Compound	Space group	Case	Functional	Remark	Result
ordered Hf$_{1.5}$Zr$_{1.5}$NbN$_{4}$	C2/m, #12	neutral N vacancy (site 3 of 4), 48-atom supercell	r2SCAN+SOC	-	density of states within about 0.4 eV of the Fermi energy 0.329 states/eV per atom
KSrNb$_{2}$O$_{6}$	Cmmm, #65	N replacing O (site 1 of 2), on 1 of 18 sublattice sites	HSE	-	density of states within about 0.4 eV of the Fermi energy 0.143 states/eV per atom
Zr3IrRhAuZn3	P3	neutral Rh-on-Zr antisite, 27-atom cell	HSE	-	density of states within about 0.4 eV of the Fermi energy 0.467 states/eV per atom
BaPdGe	P2$_{1}$3, #198	-	r2SCAN+D3(BJ)	-	density of states within about 0.4 eV of the Fermi energy 0.312 states/eV per atom
Ag$_{4}$Zn	C2/m, #12	Li replacing Ag (next to 8 Ag and 4 Zn), on 1 of 28 sublattice sites	HSE	-	density of states within about 0.4 eV of the Fermi energy 0.236 states/eV per atom
Hf$_{3}$Si	I4/mmm, #139	neutral Hf vacancy (site 2 of 2), 36-atom supercell	optPBE-vdW	-	density of states within about 0.4 eV of the Fermi energy 0.873 states/eV per atom
Ta2RuCN2	Pm	-	GGA-PBEsol	-	density of states within about 0.4 eV of the Fermi energy 0.478 states/eV per atom
TaW₂ReSe₈	Pmm2	-	DFT-LDA	-	density of states within about 0.4 eV of the Fermi energy 0.396 states/eV per atom; maximum site-projected spin moment 0.000 μ_B
Ir$_{2}$Al$_{3}$	P$\bar{3}$m1, #164	neutral Al-on-Ir antisite defect, 45-atom supercell	GGA-PBEsol	-	density of states within about 0.4 eV of the Fermi energy 0.459 states/eV per atom
ordered NbW$_{1.5}$Mo$_{0.5}$C$_{3}$	Pmm2, #25	P replacing C (site 4 of 6), 16.7% P doping	MS1	-	density of states within about 0.4 eV of the Fermi energy 0.345 states/eV per atom
Hf$_{8}$C$_{3}$N$_{3}$S$_{2}$	P$\bar{3}$m1, #164	neutral N vacancy (site 2 of 2), 48-atom supercell	HSE	-	density of states within about 0.4 eV of the Fermi energy 0.263 states/eV per atom
Ba6Pt2PdAu	R3	neutral Pd-on-Pt antisite (site 1 of 2), 30-atom cell	GGA-PBEsol	-	density of states within about 0.4 eV of the Fermi energy 0.596 states/eV per atom
A15 V$_{3}$Ir	-	Sb replacing vanadium, on 1 of 24 sublattice sites	rev-vdW-DF2	-	density of states within about 0.4 eV of the Fermi energy 0.842 states/eV per atom
CdGaBiTe	Cm	-	DFT-LDA	-	density of states within about 0.4 eV of the Fermi energy 0.058 states/eV per atom
La$_{3}$CoAl$_{3}$Sn$_{2}$	P31m, #157	neutral Al vacancy, 27-atom supercell	HSE	-	density of states within about 0.4 eV of the Fermi energy 0.368 states/eV per atom
Ta$_{2}$NbO$_{6}$	P4$_{2}$/mnm, #136	-	HSE	-	density of states within about 0.4 eV of the Fermi energy 0.220 states/eV per atom
Y$_{3}$Zr$_{2}$N$_{4}$	P$\bar{3}$m1, #164	Sn replacing Zr, on 1 of 8 sublattice sites	MS-PBEl	-	density of states within about 0.4 eV of the Fermi energy 0.388 states/eV per atom
delafossite PdCoO$_{2}$	R$\bar{3}$m, #166	Ti replacing Co, on 1 of 7 sublattice sites	MGGAC	doubtful	density of states within about 0.4 eV of the Fermi energy 0.308 states/eV per atom
VPt14Zn	P4/mmm	neutral O interstitial, 32-atom cell	GGA-PBEsol	-	density of states within about 0.4 eV of the Fermi energy 1.008 states/eV per atom
YCoC	P4$_{2}$/mmc, #131	-	DFT-LDA	-	density of states within about 0.4 eV of the Fermi energy 0.696 states/eV per atom; spin polarization near E$_{F}$ -31.53 %; maximum site-projected spin moment 0.496 μ_B
Y$_{6}$PdCu$_{5}$	Cmmm, #65	Pt replacing Cu (site 2 of 3), on 1 of 15 sublattice sites	HSE03	-	density of states within about 0.4 eV of the Fermi energy 0.575 states/eV per atom
ordered Sn$_{0.5}$Si$_{3}$Ge$_{2.5}$C	P1, #1	As replacing Ge (site 1 of 5), on 1 of 10 sublattice sites	GGA-PBEsol	-	density of states within about 0.4 eV of the Fermi energy 0.162 states/eV per atom
TiTa2VSi8	C2	neutral Si vacancy (next to 4 Si, 2 Ta, 1 Ti and 1 V), 36-atom cell	HISS	-	density of states within about 0.4 eV of the Fermi energy 0.289 states/eV per atom
Ni3Zn	I4/mmm	neutral Zn vacancy, 32-atom cell	r2SCAN+rVV10	-	density of states within about 0.4 eV of the Fermi energy 0.841 states/eV per atom; spin polarization near E$_{F}$ -55.01 %; net spin magnetization integrated over the cell 10.93 μ_B; maximum site-projected spin moment 0.602 μ_B